Calculated properties

At the r²SCAN+D3(BJ) level, trigonal Se₄Te₂Ti₂Zr (P3̄m1) (in the Hf₂ZrSe₄Te₂ lattice) shows a mean distance to the nearest neighbour of 2.671 Å and a mean distance from the Ti site to its 6 nearest neighbours of 2.699 Å.
At the r2SCAN meta-GGA level, tetragonal Ga₂NbV₂ (P4/mbm) (ε = -2.4% along [110], all other strain components zero) shows a mean distance to the nearest neighbour of 2.477 Å, a shortest distance from Nb to its first shell of neighbours of 2.626 Å and a longest distance from Nb to its first shell of neighbours of 3.237 Å.
According to r2SCAN meta-GGA, orthorhombic GeHf₃O (Cmcm) (ε = +2.4% along [100], all other strain components zero) has a mean distance to the nearest neighbour of 2.374 Å, a shortest distance from Ge to its first shell of neighbours of 2.718 Å and a longest distance from Ge to its first shell of neighbours of 2.816 Å.
At the DFT (PBEsol) level, tetragonal Cl₄I₂Rb₂Te (I4/m) (in the Cs₂TeCl₄I₂ lattice) shows a mean distance to the nearest neighbour of 2.815 Å and a mean distance from the Rb site to its 12 nearest neighbours of 3.884 Å.
At the r2SCAN meta-GGA level, KPF6 (R-3) (+3.6% shear strain between [0001] and [11-20]) shows a mean distance to the nearest neighbour of 1.770 Å, a shortest distance from F to its first shell of neighbours of 1.617 Å and a longest distance from F to its first shell of neighbours of 1.619 Å.
According to r2SCAN meta-GGA, tetragonal CoCuNb₂ (I4/mmm) (ε = +3% along [110], all other strain components zero) has a mean distance to the nearest neighbour of 2.584 Å, a shortest distance from Nb to its first shell of neighbours of 2.512 Å and a longest distance from Nb to its first shell of neighbours of 3.047 Å.
At the r2SCAN meta-GGA level, orthorhombic Ag₂CaS₄Si (Pmn2₁) ((001) in-plane biaxial strain of +3%, no out-of-plane cell relaxation) shows a mean distance to the nearest neighbour of 2.336 Å, a shortest distance from S to its first shell of neighbours of 2.144 Å and a longest distance from S to its first shell of neighbours of 2.165 Å.
According to r2SCAN meta-GGA, rhombohedral Hg₇Se₅Te₂ (R3m) ((0001) in-plane biaxial strain of +1.5%, no out-of-plane cell relaxation) has a mean distance to the nearest neighbour of 2.721 Å, a shortest distance from Te to its first shell of neighbours of 2.822 Å and a longest distance from Te to its first shell of neighbours of 2.864 Å.